Computed values

| crystal | space group | theory | result |
|---|---|---|---|
| Rb2PtH2 | R-3m | hybrid DFT (HSE06) | calculated band gap 3.17 eV |
| Cu8Sb | I4/mmm | DFT (r2SCAN) | enthalpy of formation 0.06 eV/atom |